First-principles data

rev-vdW-DF2 run on H atom adsorbed on Ir(111) at an O precoverage of 5.0 nm⁻², A = 1.61 nm² finished: shortest adsorbate-to-substrate H–Ir bond distance = 1.60 Å